Simulation summary

Calculations on Cd<sub>4</sub>Hg<sub>4</sub>S<sub>3</sub>Se<sub>4</sub>Te (R3m) with PET-OMAD-S (machine-learned potential) yield an elastic stiffness coefficient c<sub>44</sub> of 11.21 GPa, a highest Gamma-point phonon wavenumber of the calculated cell of 259.1 cm^-1 and an energy of mixing ΔE<sub>mix</sub> (reference states: CdHgSSe and CdHgTeSe, both in space group R3m) of 6.638 meV atom⁻¹.
Calculations on AlAs<sub>5</sub>Ga<sub>4</sub> (Cm) with SevenNet-0+D3(BJ) (machine-learned potential) yield an elastic stiffness coefficient c<sub>44</sub> of 24.77 GPa, a VRH Poisson's ratio of 0.317, an empirically predicted hardness H<sub>V</sub> of 4.189 GPa, a longitudinal wave speed c<sub>L</sub> in a polycrystal of 4.573 km s⁻¹, a transverse acoustic velocity v<sub>T</sub> in polycrystalline form of 2.369 km s⁻¹ and a Debye temperature (elastic) of 278.2 K.
Calculations on B<sub>8</sub>MoW<sub>3</sub> (P3m1) with PET-MAD-S 1.6 (machine-learned potential) yield an elastic stiffness coefficient c<sub>44</sub> of 200.2 GPa.
With PET-OMat-S (machine-learned potential), we obtain for lithium indium telluride (P3m1) an elastic stiffness coefficient c<sub>44</sub> of 6.10 GPa, a VRH Poisson's ratio of 0.313, a longitudinal wave speed c<sub>L</sub> in a polycrystal of 2.661 km s⁻¹, a transverse acoustic velocity v<sub>T</sub> in polycrystalline form of 1.388 km s⁻¹ and a Debye temperature (elastic) of 142.6 K.
Calculations on AlGe<sub>2</sub>InMn<sub>2</sub> (P4mm) with PET-OMat-S (machine-learned potential) yield an elastic stiffness coefficient c<sub>44</sub> of 50.83 GPa and a VRH Poisson's ratio of 0.259.
With PET-OMat-S+D3(BJ) (machine-learned potential), we obtain for Se<sub>8</sub>Sn<sub>3</sub>Zr (P-3m1) an elastic stiffness coefficient c<sub>44</sub> of 9.20 GPa and a VRH Poisson's ratio of 0.298.
Calculations on Se<sub>2</sub>SnZn (R3m) with PET-MAD-S 1.6+D3(BJ) (machine-learned potential) yield an elastic stiffness coefficient c<sub>44</sub> of 10.81 GPa and a VRH Poisson's ratio of 0.249.
With MACE-MPA-0 (machine-learned potential), we obtain for Co<sub>3</sub>GaHfTa (P-6m2) an elastic stiffness coefficient c<sub>44</sub> of 33.29 GPa and a highest Gamma-point phonon wavenumber of the calculated cell of 284.4 cm^-1.